DFT results

1. PdGa2Te4 (I4/m), (101) surface: r2SCAN surface energy per unit area 0.34 J/m^2
2. KNaAuSb(031) surface (#59): r2SCAN+rVV10 surface energy per unit area 0.46 J/m^2
3. K2GeH2(01-1) surface (#2): r2SCAN surface energy per unit area 0.13 J/m^2
4. Zn4SbPI2(001) surface (#121): r2SCAN+rVV10 surface energy per unit area 0.37 J/m^2
5. Zn8CrSn3O2N10(110) surface (#7), without spin polarization: r2SCAN (remark: may be polar) surface energy per unit area 1.32 J/m^2
6. Sr6CBi2 (Fm-3m), (110) surface: r2SCAN surface energy per unit area 0.56 J/m^2
7. IrAlSi(110) surface (#64): r2SCAN surface energy per unit area 1.57 J/m^2
8. Bi3S4Cl(201) surface (#12): r2SCAN (remark: perhaps lowered by a distortion) surface energy per unit area 0.13 J/m^2
9. Zr4MoGe3 (P-31m), (2-1-12) surface: r2SCAN surface energy per unit area 1.95 J/m^2
10. TaRu3C(211) surface (#221): r2SCAN surface energy per unit area 2.15 J/m^2
11. NdInO3(11-20) surface (#185): r2SCAN+rVV10 surface energy per unit area 1.09 J/m^2
12. Cs2CdGeTe4 (C2/c), (100) surface: r2SCAN+rVV10 surface energy per unit area 0.26 J/m^2